monoclinic HfO2(010) between TiN(001) electrodes with 7.5 more O per nm², mean line of the regular Ti atoms inside the electrode in a stack by PBEsol on r2SCAN geometries (remark: one small model of the interface) -> RMS deviation of per-atom initial-state Ti 2p shifts from their mean 0.04 eV